Calculated properties

rutile TiO2, (Ga(Ti)–H(i)) defect complex, charge -1, spin 1/2, about C1 symmetry
functional: r²SCAN on HSE06 geometries
integrated spin density summed over all Ga sites: 0.00 electrons
integrated spin density summed over all H sites: 0.00 electrons
integrated spin density summed over all O sites: 0.01 electrons
integrated spin density summed over all Ti sites: 0.99 electrons

β-Ga2O3 (space group C2/m), In on Ga's site next to interstitial O, charge -1, spin 1/2, on the Ga site with 6 O at a mean 2.00 Å, about C1 symmetry
functional: PBEsol on HSE06 geometries
remark: this charge is never the stable one
integrated spin density summed over all Ga sites: -0.01 electrons
integrated spin density summed over all In sites: 0.00 electrons
integrated spin density summed over all O sites: 1.02 electrons

wurtzite GaN (space group P63mc), Mg on Ga's site next to Mg on Ga's site, charge -1, spin 1/2, about Cs symmetry
functional: DD-PBE0 on HSE06 geometries
integrated spin density summed over all Ga sites: -0.02 electrons
integrated spin density summed over all Mg sites: 0.03 electrons
integrated spin density summed over all N sites: 0.99 electrons

rutile SnO2, (Ga(Sn)–N(O)) defect complex, charge -1, spin 1/2, about C2v symmetry
functional: DD-PBE0 on HSE06 geometries
integrated spin density summed over all Ga sites: -0.01 electrons
integrated spin density summed over all N sites: 0.94 electrons
integrated spin density summed over all O sites: 0.08 electrons
integrated spin density summed over all Sn sites: -0.01 electrons